## V_P near the Al2O3/InP(001) interface with In termination, 7.9 Å into the InP from interface 2, the lower cation-terminated (001) face of InP against Al2O3, at a site bonded to 4 In
HSE06 hybrid DFT results
remark: one site in one model; this method missed its lab check
E_t − E_v (+3/+1), InP: 0.32 eV
(+3/+1) charge transition level below the CBM of InP: 1.00 eV
(+3/+1) charge transition level above the a-Al2O3 VBM: 1.56 eV
thermodynamic transition level (+3/+1), energy below the conduction band minimum of amorphous Al2O3: 3.88 eV
E_t − E_v (+1/-1), InP: 1.03 eV
(+1/-1) charge transition level below the CBM of InP: 0.29 eV